* AgPt2Se3 (space group P-3m1), neutral selenium-on-platinum antisite defect (Se_Pt) (6-fold site), 36-atom cell, from the pure elements: PET-OMat-S (machine-learned potential) formation energy 1.07 eV